Calculated properties

- isolated neutral Cu–Hf diatomic system, most stable electronic state found within the spin-unrestricted approach: scalar-relativistic r²SCAN net number of unpaired spins at a separation of 0.35 Å 3, net number of unpaired spins at a separation of 0.4 Å 3, net number of unpaired spins at a separation of 0.45 Å 3, net number of unpaired spins at a separation of 0.5 Å 3, net number of unpaired spins at a separation of 0.6 Å 5, net number of unpaired spins at a separation of 0.7 Å 5
- Ca2MgPt2 in Immm, r2SCAN-optimized geometry with lattice parameters a < b < c: GGA-PBEsol a-axis ρ₀λ figure of merit in the constant-mean-free-path approximation 13.3 ×10⁻¹⁶ Ω m², (ρ₀λ)_b, constant mean free path 12.9 ×10⁻¹⁶ Ω m², ρλ along the c axis at constant λ 20.3 ×10⁻¹⁶ Ω m², ρλ (constant λ, from direction-averaged σ) 14.9 ×10⁻¹⁶ Ω m²
- monoclinic HfO2 in P21/c, La dopant on a Hf site, charge +2, spin 3/2, about C1 symmetry, nucleus: O with 3 Hf at 2.09 to 2.24 Å and 1 O at 2.31 Å, 5.25 Å from the atom with the most spin: DD-PBE0 on HSE06 geometries (remark: a lower, rearranged state exists) Fermi contact hyperfine coupling a_iso of ¹⁷O -16.9 MHz, uniaxial hyperfine constant b of the oxygen-17 nucleus (A∥ = a + 2b) -22.0 MHz, C_Q(¹⁷O) -6.73 MHz, spin density integrated over the atom's Voronoi cell 0.413 electrons
- Ru in P63/mmc, (10-10) equi-biaxial tensile straining with free Poisson relaxation perpendicular to the plane: GGA-PBEsol (remark: not checked against measurements; in r2SCAN an instability sets in before the peak) biaxial σ_ideal (true stress, first peak) 46.3 GPa, biaxial engineering strain at peak stress 13.1 %
- amorphous InGaZnO4 of low density (5.53 g/cm³), O atom (bonded to 1 Ga and 2 Zn at 1.81 to 1.94 Å), defect-free, quenched sample 4: r²SCAN (remark: such values missed their lab check; a learned potential made the glass; the sign means little, as η is near 1) oxygen-17 quadrupolar coupling C_Q 3.97 MHz, quadrupolar asymmetry parameter η_Q 0.95
- gaseous Ge(NH2)2, name: diamidogermanium: ωB97M-V//ωB97X-D3(BJ) (remark: not checked against measurements) adiabatic ionization energy 8.68 eV
- Cl on O's site in amorphous Ga2O3, at an O site originally bonded to Ga at 1.86 Å, Ga at 1.86 Å, Ga at 1.89 Å, Fermi level at the conduction band minimum, against ½Cl2 and ½O2: HSE (remark: a learned potential made the glass; not checked against measurements; one site in one model; may include the glass's own relaxation; includes a lasting rearrangement of the glass) formation energy at charge +1 3.68 eV, formation energy at charge -1 3.77 eV
- clean W(110) surface, C atom (bonded to 3 H and C) of intact adsorbed MeCHO, surface coverage 0.88 nm⁻²: RPBE ΔSCF on r²SCAN+rVV10 geometries (remark: its lab check passed, but had no case like this) C 1s binding energy (referenced to the Fermi level, calibrated to one measured line) 284.80 eV
- gaseous SnH2(OH2), name: aquadihydridotin: ωB97X-D3(BJ) Hirshfeld atomic charge of Sn 0.13 e, net Hirshfeld charge on each monatomic H ligand of the central Sn -0.16 e, Hirshfeld charge on the aqua ligand 0.19 e
- amorphous oxide with a metal composition of In:Ga:Zn = 1:1:4, O atom (neighbours Zn at 2.01 Å (which has 4 O), In at 2.15 Å (5 O), In at 2.16 Å (6 O), Zn at 2.18 Å (5 O)), pristine structure from quench run 2: LAK ΔSCF on r²SCAN geometries (remark: not checked against measurements; a learned potential made the glass) O 1s core-level binding energy shift relative to the O average in the defect-free film -0.65 eV
- AlH3F* + TiF3* ⟶ TiHF3* + AlH2F* step at the Al-terminated γ-TiAl (110) slab: r²SCAN+rVV10//rev-vdW-DF2 (remark: the same calculation in rev-vdW-DF2 missed its lab check; a bond is so stretched that an adsorbate may be little more than its pieces; the energy of spin polarization is rev-vdW-DF2's; the barrier may be far too high, as the path may not begin at the reactant's lowest pose; the path may not begin at the reactant's pose; the slab's lower magnetic state isn't used) E_a relative to separately adsorbed reactants 0.66 eV
- reaction SiH2Cl2* → SiHCl2* + H* on Si-terminated ZrSi2(021) (axes c < a < b): optB88-vdW//rev-vdW-DF2 (remark: not checked against measurements) ΔE of reaction with adsorbates at infinite separation -1.15 eV
- Mg-Hf co-doped wurtzite AlN with 25% Mg and 25% Hf on the cation sites, σ = 0, Al24Mg12Hf12N48 SQS (one configuration), homogeneous P reversal, wurtzite → h-BN-like → inverted wurtzite: r²SCAN+rVV10 mean anion displacement between the two polarization states, relative to the cations 0.999 Å, average dynamical charge per anion along the switching path -3.01 e
- an interstitial O2 molecule in amorphous In-Ga-Zn oxide (In:Ga:Zn = 2:1:2), at a site beside a void where it rests at charge 0 as a triplet O2 molecule, with O bonded to no metal, and O bonded to Zn at 2.32 Å: DD-PBE0 (remark: a learned potential made the glass; not checked against measurements, and a related check on crystals missed; one site in one model; includes a lasting rearrangement of the glass) (0/−) CTL below the CBM 1.04 eV, (−/2−) CTL below the CBM 0.94 eV
- amorphous In-Ga-Zn oxide (In:Ga:Zn = 1:3:6), Zn atom (bonded to 5 O; 2.64 Å from the defect) at interstitial H (charge -1; as a hydroxyl; nearest metals Ga at 2.3 Å, Zn at 2.4 Å, Zn at 2.5 Å, Zn at 2.6 Å and Zn at 2.6 Å): r²SCAN (remark: such values missed their lab check; a learned potential made the glass; metals trap two of the electrons, and in HSE06 such forms are almost never as stable as charge +1; includes a lasting rearrangement of the glass; the sign means little, as η is near 1) ⁶⁷Zn C_Q -15.7 MHz, quadrupolar asymmetry parameter η_Q 0.91
- gas-phase InHCl2 fragmenting into InHCl and atomic chlorine: PBE0-D3(BJ)//ωB97X-D3(BJ) (remark: not checked against measurements) bond dissociation energy (BDE) at 0 K 3.86 eV